Rh(100) with adsorbed cyclo-CH(O)CHCHCH$_{2}$CHCH by RPBE//rev-vdW-DF2 (remark: the same calculation in rev-vdW-DF2 missed its lab check) → E$_{form}$ (ref. H$_{2}$O(g), CH$_{4}$(g), H$_{2}$(g)) 7.52 eV
interstitial oxygen near the interface between amorphous HfO$_{2}$ and the underlying amorphous InGa$_{3}$Zn$_{2}$O$_{8}$, 0.0 Å into the amorphous HfO2 from interface 2, bonded to 2 O at charge +2, bonded to 2 Hf + 1 In + 1 Zn at charge -2, Fermi level at the VBM of amorphous InGa3Zn2O8, against O2 molecules by hybrid DFT (HSE06) (remark: one site in one model; its depth differs with its charge; not checked against measurements) → formation energy of the +2 charge state -0.80 eV, formation energy of the +1 charge state -0.41 eV
Ir(100) with adsorbed Ir(CH$_{2}$CHCH$_{2}$) by r2SCAN+rVV10//rev-vdW-DF2 (remark: the same calculation in rev-vdW-DF2 missed its lab check) → formation energy relative to Ir(s), CH$_{4}$(g) and H$_{2}$(g) 2.22 eV
Al(dmap)Cl adsorbed on Al/Cu-terminated θ-CuAl2(101), dmap: 1-dimethylamino-2-propoxide by r2SCAN+rVV10//rev-vdW-DF2 (remark: the same calculation in rev-vdW-DF2 missed its lab check) → formation energy relative to Al(s), CH$_{4}$(g), H$_{2}$O(g), NH$_{3}$(g), HCl(g) and H$_{2}$(g) 0.38 eV
SiH2I adsorbed on Si-terminated IrSi(011) (axes b < a < c) precovered with 2.5 CH2CHCH2 per nm², 1.57 nm² cell by r2SCAN+rVV10//rev-vdW-DF2 (remark: the same calculation in rev-vdW-DF2 missed its lab check on clean surfaces) → E$_{form}$ (ref. SiH$_{4}$(g), HI(g), H$_{2}$(g)) -2.75 eV
SiH$_{2}$CH$_{3}$ adsorbed on Ni/Si-terminated NiSi(111) precovered with 1.9 Me-amd per nm², 1.54 nm² cell, Me-amd: N,N'-dimethylacetamidinate by RPBE//rev-vdW-DF2 (remark: the same calculation in rev-vdW-DF2 missed its lab check on clean surfaces; the layer rearranges into a higher form than its reference, and a lower one may exist; the search may have missed a lower arrangement of the layer) → E$_{form}$ (ref. CH$_{4}$(g), SiH$_{4}$(g), H$_{2}$(g)) -0.26 eV
V_O in a-InGaZnO$_{4}$, 4-site average, 1 Ga + 2 Zn around O, E$_{F}$ = E$_{CBM}$, chemical potential from ½O$_{2}$ by hybrid DFT (HSE06) (remark: a learned potential made the glass; not checked against measurements) → energy required to form the defect in charge state +2 3.31 eV
Zr(cyclo[C(CH3)CHCCHCH])(CH3O)(MeCp)(CH3) adsorbed on Al-terminated D023-ZrAl3(110) by RPBE//rev-vdW-DF2 (remark: the same calculation in rev-vdW-DF2 missed its lab check) → formation energy relative to Zr(s), CH$_{4}$(g), H$_{2}$O(g) and H$_{2}$(g) 13.65 eV
NH2NH adsorbed on Mo(110) precovered with 1.8 CH2CHCHCH2 per nm², 1.12 nm² cell by RPBE//rev-vdW-DF2 (remark: the same calculation in rev-vdW-DF2 missed its lab check on clean surfaces; the layer has a lower arrangement that the search missed) → formation energy relative to NH$_{3}$(g) and H$_{2}$(g) 0.99 eV, E$_{ads}$ − E$_{ads}$(clean surface), positive if weaker 0.43 eV
Ge_Si defect near the polar-face SiO$_{2}$/4H-SiC interface, 1.1 Å into the amorphous SiO2 from interface 2, the C face, (000-1), of 4H-SiC against SiO2, at a site bonded to 1 C + 3 O, Fermi level at the VBM of 4H-SiC, against Ge and Si by hybrid DFT (HSE06) (remark: one site in one model; not checked against measurements) → formation energy of the 0 charge state 3.40 eV
cyclo[CCHCHCHCH] adsorbed on Si-terminated PtSi(011) (axes b < a < c) precovered with 12.7 Pt per nm², surface cell area 1.58 nm² by r2SCAN+rVV10//rev-vdW-DF2 (remark: the same calculation in rev-vdW-DF2 missed its lab check on clean surfaces; the surface itself rearranges; the layer rearranges into a lower form than its reference; an adsorbed state may be short-lived; the layer is metastable) → formation energy relative to CH$_{4}$(g) and H$_{2}$(g) 5.98 eV, E$_{ads}$ − E$_{ads}$(clean surface), positive if weaker 0.09 eV
N adatom on Ru(0001) with 1.9 1,3-cyclohexadiene molecules per nm² preadsorbed, 1.59 nm² cell, chd: 1,3-cyclohexadiene by r2SCAN+rVV10//rev-vdW-DF2 (remark: the same calculation in rev-vdW-DF2 missed its lab check on clean surfaces) → formation energy relative to NH$_{3}$(g) and H$_{2}$(g) -0.19 eV
interstitial oxygen near the interface between amorphous HfO$_{2}$ and the underlying amorphous In$_{2}$O$_{3}$, 3.1 Å into the amorphous HfO2 from interface 1, bonded to 3 Hf at charge 0, bonded to 3 Hf at charge -2, Fermi level at the VBM of amorphous In2O3, against O2 molecules by DFT (r2SCAN) (remark: one site in one model; includes a wider rearrangement of the stack; the defect moves or rebonds away from this site; not converged with the cell's size; its depth differs with its charge; not checked against measurements) → formation energy of the -2 charge state 1.15 eV
Y on Hf's site near the interface of amorphous HfO2 on amorphous SiO2, 0.1 Å into the amorphous HfO2 from interface 2, at a site bonded to 7 O, Fermi level at the VBM of amorphous HfO2, against hcp Y and hcp Hf by HISS (remark: one site in one model; a hybrid's energy for a metal is a doubtful reference; not checked against measurements) → formation energy of the -1 charge state 3.37 eV